Calculated properties

rVV10 predicts that GaOCl [P21/m] (remark: without LO-TO splitting) has a maximum zone-center phonon frequency (no LO-TO splitting) of 646 1/cm.

HSE gives Ta4Cu3 [P6/mmm] (remark: doubtful: it includes the strain energy of another functional's geometry) a formation energy of 0.08 eV per atom.